DFT results

Within transition-state theory on r2SCAN+rVV10, a single Os adatom on Cu(110) (remark: this method missed its lab check on barriers; the adatom is metastable, as it's lower once it enters or rearranges the surface; the prefactor is assumed, and may be tenfold off) is found to have an adatom-surface atom exchange rate per path at 25 °C of 3.1e+07 s⁻¹, an adatom-surface atom exchange rate per path at 100 °C of 4.5e+08 s⁻¹, an adatom-surface atom exchange rate per path at 250 °C of 1e+10 s⁻¹ and an adatom-surface atom exchange rate per path at 400 °C of 6.3e+10 s⁻¹.